Formula, System, Method, Remark, Result
bare AlN(11-20), "neutral Ca atom on Al's site, 1.07 nm² supercell", HSE06-D3(BJ)//r2SCAN+rVV10, "includes a rearrangement of the surface; its k-points omit Γ, so the gap may be too wide", "calculated slab band gap with Ca in the top atomic layer 1.65 eV; highest occupied level of the slab with Ca in the top atomic layer, relative to vacuum -5.25 eV; lowest unoccupied level of the slab with calcium in the top atomic layer, relative to vacuum -3.60 eV; calculated gap of the thin slab with its surface states with Ca in the second atomic layer 2.08 eV; energy of the highest occupied slab level, Ca in the second atomic layer, vacuum-referenced -6.31 eV; lowest unoccupied level of the slab with Ca in the second atomic layer, relative to vacuum -4.23 eV"
clean GaSb(110) surface, "etch step *GaF + HF(g) → *GaF-F + H (on 1 Sb), where F is shared with Ga (HF splitting its H-F bond; once the site has reacted with 1 HF), 1.58 nm² surface cell", r2SCAN+rVV10, "its k-points omit Γ, so the gap may be too wide", "calculated Eg of the thin slab before reaction, surface states included 1.33 eV; calculated band gap of the thin slab at the transition state, including surface states 1.31 eV; calculated gap between the highest occupied and lowest unoccupied levels of the thin slab with adsorbed products, including surface states 1.25 eV"
otherwise H-covered Si(110), "reaction Br* + H* → HBr(g) (recombinative desorption) at two top atoms that face each other across a trough (Si-Br and Ge-H), 1.25 nm² cell", HSE06-D3(BJ)//r2SCAN+rVV10, "its k-points omit Γ, so the gap may be too wide", calculated thin-slab Eg including surface states prior to reaction 2.50 eV; vacuum-aligned highest occupied eigenvalue of the initial slab -5.70 eV; slab LUMO energy relative to vacuum before the reaction step -3.20 eV; calculated thin-slab band gap including surface states after the reaction and removal of any gaseous product 1.42 eV; position of the slab's highest filled level on the vacuum scale following the reaction and release of any volatile product -5.23 eV; vacuum-aligned lowest empty level of the slab after reaction and purge of any gaseous product -3.81 eV
α-cristobalite SiO2(101) with 4.9 single silanols per nm², "reaction O-SnMe(NMe2)2* + NH3 → O-SnMe(NH2)(NMe2)* + HNMe2 (co-reactant's ligand exchange; following O-H* + SnMe(NMe2)3 → O-SnMe(NMe2)2* + HNMe2; the grafted Sn is bonded to one O of the surface), 1.63 nm² cell", r2SCAN+rVV10, -, calculated thin-slab Eg including surface states prior to reaction 4.24 eV; calculated thin-slab band gap including surface states at the transition state 4.00 eV; calculated thin-slab band gap including surface states after the reaction and removal of any gaseous product 4.68 eV
"hydroxylated m-HfO2(-111) (2.3 terminal OH nm⁻², 2.3 bridging OH nm⁻²)", "reaction O-H* + ZrBr4 → O-ZrBr3* + HBr (first ligand exchange), 1.31 nm² supercell", HSE06-D3(BJ)//r2SCAN+rVV10, other bonds change too, calculated thin-slab band gap including surface states at the transition state 4.94 eV; calculated thin-slab band gap including surface states after the reaction and removal of any gaseous product 4.94 eV; position of the slab's highest filled level on the vacuum scale following the reaction and release of any volatile product -7.97 eV; vacuum-aligned lowest empty level of the slab after reaction and purge of any gaseous product -3.03 eV
β-Si3N4(0001) functionalized with 6.0 NH2 and 6.0 NH per square nanometer, "reaction Ta-N-H* + AlCl3 → Ta-N-AlCl2* + HCl (next cycle's ligand exchange; following N-H* + TaCl5 → N-TaCl4* + HCl and then N-TaCl4* + NH3 → N-TaCl3(NH2)* + HCl and then N-TaCl3(NH2)* + NH3 → N-TaCl2(NH2)2* + HCl and then N-TaCl2(NH2)2* + NH3 → N-TaCl(NH2)3* + HCl and then N-TaCl(NH2)3* + NH3 → N-Ta(NH2)4* + HCl; the grafted Ta is bonded to one NH of the surface), 1.50 nm² supercell", HSE06-D3(BJ)//r2SCAN+rVV10, -, calculated thin-slab Eg including surface states prior to reaction 4.10 eV; vacuum-aligned highest occupied eigenvalue of the initial slab -4.96 eV; slab LUMO energy relative to vacuum before the reaction step -0.86 eV; calculated thin-slab band gap including surface states after the reaction and removal of any gaseous product 4.10 eV; position of the slab's highest filled level on the vacuum scale following the reaction and release of any volatile product -5.53 eV; vacuum-aligned lowest empty level of the slab after reaction and purge of any gaseous product -1.42 eV
Cl/Si(100)-(2×1) with Cl-Si-Si-Cl dimers, "etch step (*Si)SiCl3 + H2O(g) → *SiH + SiCl3(OH)(g) (H2O breaking the last Si-Si back bond; once the site has reacted with 2 Cl2), 1.18 nm² surface cell", HSE06-D3(BJ)//r2SCAN+rVV10, "includes the strain of a crowded layer; its k-points omit Γ, so the gap may be too wide; may include the relief of strain in an etched pit", "calculated thin-slab band gap including surface states after the reaction step and removal of any gaseous product 2.13 eV; highest occupied orbital energy ε_HOMO of the slab relative to E_vac (post-step, any volatile product removed) -6.54 eV; lowest unoccupied eigenvalue of the reacted slab, referenced to the vacuum level, with no gas-phase products present -4.40 eV"
clean GaAs(110) surface, "etch step *GaBr + Br2(g) → *GaBr-Br + Br (on 1 As), where Br is shared with Ga (Br2 splitting its Br-Br bond; once the site has reacted with 1 Br2), 1.35 nm² surface cell", HSE06-D3(BJ)//r2SCAN+rVV10, "its k-points omit Γ, so the gap may be too wide", "calculated Eg of the thin slab before reaction, surface states included 2.04 eV; pre-reaction highest occupied energy level of the slab with respect to vacuum -6.09 eV; lowest unoccupied level of the slab relative to the vacuum level before reaction -4.04 eV; calculated gap between the highest occupied and lowest unoccupied levels of the thin slab with adsorbed products, including surface states 1.94 eV"
"hydroxylated ZrO2(001) of the monoclinic phase, with 7.5 bridging OH groups per nm²", "reaction O-AlMe(OiPr)* + H2O → O-Al(OH)(OiPr)* + CH4 (co-reactant's ligand exchange; following O-H* + AlMe2(OiPr) → O-AlMe(OiPr)* + CH4; the grafted Al is bonded to two O and one OH of the surface), 1.07 nm² supercell", HSE06-D3(BJ)//r2SCAN+rVV10, -, calculated thin-slab Eg including surface states prior to reaction 4.76 eV; vacuum-aligned highest occupied eigenvalue of the initial slab -7.08 eV; slab LUMO energy relative to vacuum before the reaction step -2.31 eV; calculated thin-slab band gap including surface states after the reaction and removal of any gaseous product 5.46 eV; position of the slab's highest filled level on the vacuum scale following the reaction and release of any volatile product -7.22 eV; vacuum-aligned lowest empty level of the slab after reaction and purge of any gaseous product -1.76 eV
bare AlN(11-20), "neutral S atom on N's site, 1.07 nm² supercell", HSE06-D3(BJ)//r2SCAN+rVV10, "its k-points omit Γ, so the gap may be too wide; the reference has a trapped carrier, so it depends on that one's depth", "calculated gap of the thin slab with its surface states (with S in the fifth atomic layer) 1.09 eV; highest occupied level of the slab (with S in the fifth atomic layer, relative to vacuum) -3.38 eV; lowest unoccupied level of the slab (with S in the fifth atomic layer, relative to vacuum) -2.29 eV"
"Ge(100)-(2×1), with one F on each dimer atom", "etch step (*Ge)GeF3 + F2(g) → *GeF + GeF4(g) (F2 breaking the last Ge-Ge back bond; once the site has reacted with 2 F2), 1.28 nm² cell", HSE06-D3(BJ)//r2SCAN+rVV10, "its k-points omit Γ, so the gap may be too wide", "calculated Eg of the thin slab before reaction, surface states included 1.83 eV; pre-reaction highest occupied energy level of the slab with respect to vacuum -7.80 eV; lowest unoccupied level of the slab relative to the vacuum level before reaction -5.98 eV"
"AlN (000-1) surface, H-covered", "reaction Zn(C2H5)2(g) + H* → ZnC2H5* + C2H6(g) (exchange with a surface group; the molecule's C atom bonds to the surface group's H atom, and the rest of the molecule stays on the surface) at a surface N atom, top layer 75% H-covered, surface cell of 1.00 nm²", HSE06-D3(BJ)//r2SCAN+rVV10, "its k-points omit Γ, so the gap may be too wide", calculated thin-slab Eg including surface states prior to reaction 4.03 eV; vacuum-aligned highest occupied eigenvalue of the initial slab -4.77 eV; slab LUMO energy relative to vacuum before the reaction step -0.75 eV; calculated thin-slab band gap including surface states at the transition state 4.20 eV; calculated thin-slab band gap including surface states after the reaction and removal of any gaseous product 4.22 eV; position of the slab's highest filled level on the vacuum scale following the reaction and release of any volatile product -5.23 eV
"hydroxylated α-Al2O3(0001), with 15.3 bridging OH per nm²", "reaction O-H* + BF3 → O-BF2* + HF (first ligand exchange), 1.37 nm² cell", r2SCAN+rVV10, -, calculated thin-slab Eg including surface states prior to reaction 4.98 eV; calculated thin-slab band gap including surface states after the reaction and removal of any gaseous product 5.22 eV